V_O + H near the interface of o-Hf0.5Zr0.5O2(100) on amorphous Al2O3 (in the amorphous Al2O3, 0.0 Å away from interface 1) was studied in HSE06 hybrid DFT (remark: one site in one model; a lower structure may be missing; the passivant doesn't stay bonded at the defect; its depth differs with its charge; not checked against measurements), where its passivation energy referenced to molecular H2, negative when exothermic, with E_F at mid-gap of orthorhombic Hf0.5Zr0.5O2 equals -0.80 eV.